Simulation summary

orthorhombic ordered Mg0.5Zn0.5Pb3S3Se in Imm2 by HSEsol (remark: doubtful: it includes the strain energy of another functional's geometry) => E_mix (ref. MgPb3S3Se and ZnPb3S3Se, both Amm2) 0.406 meV per atom